DFT results

formula	system	method	remark	result
Sb-substituted Si₃Ge (P-4m2, 2.08% of Si atoms replaced, dopant density 7.5×10²⁰ cm⁻³)	ordered alloy, periodic array of neutral dopants, site beside 2 Si and 2 Ge, at the undoped r2SCAN lattice, site symmetry mm2, no spin-orbit coupling	LAK on r²SCAN geometries	the same calculation in HSE06 missed its lab check; another form is close in energy, and other methods may prefer it; the sampled k-points may miss some valleys	Fermi level relative to the valence band maximum 1.269 eV; electron effective mass from the plasma frequency 0.458 mₑ; plasma energy Ep without background dielectric screening 1.51 eV
SnO2 (P42/mnm) with H on 1.56% of the O sites (8.6×10²⁰ cm⁻³)	periodic array of neutral dopants, at the undoped r2SCAN lattice, no spin-orbit coupling	DFT-r2SCAN	the same calculation in HSE06 missed its lab check; the Fermi level is uncertain	Fermi level relative to the valence band maximum 2.909 eV; increase in the optical absorption threshold energy 1.286 eV